DFT results

When Mg2IrAl (0001) (space group P63/mmc, hexagonal) is calculated with the study of adsorption in BEEF-vdW (on RPBE's structures), the standard deviation of the carbon adsorption energy over the BEEF-vdW ensemble is 0.21 eV, the BEEF-vdW uncertainty in the adsorption energy of CH3 is 0.20 eV and the BEEF-vdW error estimate for the adsorption energy of C relative to that of CH3 is 0.34 eV.
We ran the study of adsorption in BEEF-vdW (on RPBE's structures) on La2Ir2Si (11-1) (space group C2/c, monoclinic) (slab: large) and found that its standard deviation of the carbon adsorption energy over the BEEF-vdW ensemble is 0.24 eV, its standard deviation of the oxygen adsorption energy over the BEEF-vdW ensemble is 0.46 eV and its BEEF-vdW error estimate for the adsorption energy of carbon relative to that of oxygen is 0.62 eV.
We ran the study of adsorption in BEEF-vdW (on RPBE's structures) on BaPdGe2 (110) (space group Cmcm, orthorhombic) (slab: large) and found that its standard deviation of the carbon adsorption energy over the BEEF-vdW ensemble is 0.24 eV, its BEEF-vdW uncertainty in the adsorption energy of CH3 is 0.12 eV and its BEEF-vdW error estimate for the adsorption energy of C relative to that of CH3 is 0.27 eV.
We ran the study of adsorption in BEEF-vdW (on RPBE's structures) on YNi4Si (001) (space group Cmmm, orthorhombic) (slab: large) and found that its standard deviation of the carbon adsorption energy over the BEEF-vdW ensemble is 0.33 eV, its standard deviation of the oxygen adsorption energy over the BEEF-vdW ensemble is 0.35 eV and its BEEF-vdW error estimate for the adsorption energy of carbon relative to that of oxygen is 0.44 eV.